| Formula | Symmetry | Case | Method | Remark | Result |
|---|---|---|---|---|---|
| zinc blende Si0.5Ge0.5 | - | nearest-neighbor F_i–O_i pair, ordered alloy, q = -1 | r2SCAN | such values missed their lab check; one k-point can split like atoms by about 0.3 eV; the frozen core may make Si's shifts 10 to 20% too large | initial-state Si 2p BE shift vs. pristine bulk (one atom, 1.2 Å from defect center) -0.05 eV; initial-state Si 2p BE shift vs. pristine bulk (one atom, 2.8 Å from defect center) -0.24 eV; initial-state Si 2p BE shift vs. pristine bulk (one atom, 3.5 Å from defect center) -0.36 eV; Si 2p binding energy shift from the defect-free crystal in the initial-state approximation, for one atom 3.6 Å from the defect centre (lower value of 2 site types at this distance) -0.37 eV; mean Si 2p BE shift vs. defect-free bulk in the initial-state approximation (2 atoms 3.6 Å from the defect centre, higher-valued of 2 groups at this distance) -0.29 eV; initial-state Si 2p BE shift vs. pristine bulk (one atom, 4.4 Å from defect center) -0.27 eV |
| shorted capacitor of wurtzite Al0.67Sc0.33N (0001) on Ti-ended TiN(111) and under Ru(0001) | - | 8 cation planes thick, ordered alloy with zigzag chains of the rarer cation, rock-salt TiN and hcp Ru strained to fit the film, abrupt single-domain model, polarized away from the top interface | r²SCAN+rVV10 | not checked against measurements; the bottom electrode is strained by up to 5.6% | electric field in the film perpendicular to the interfaces (positive in the polarisation direction) 0.6 MV/cm |
| non-crystalline InGaZnO4 | - | O atom (bonded to 2 In and 1 Ga; to 3 In and 1 Ga without the defect; 1.97 Å from the defect) at interstitial H (charge -1; as a hydroxyl; nearest metals Zn at 2.4 Å, Ga at 2.4 Å, Zn at 2.5 Å, In at 2.7 Å and In at 2.8 Å) | r2SCAN | such values missed their lab check; a learned potential made the glass; metals trap two of the electrons, and in HSE06 such forms are almost never as stable as charge +1; the sign means little, as η is near 1 | ¹⁷O quadrupolar coupling constant C_Q -3.56 MHz; electric field gradient asymmetry parameter 0.95 |
| B20 RhSi | No. 198 | - | PBEsol + Boltzmann transport | the same calculation in r2SCAN missed its lab check | ρ_ph(295 K) 63.7 uOhm cm; ρ_ph(373 K) 77.6 uOhm cm; ρ_ph(673 K) 110 uOhm cm |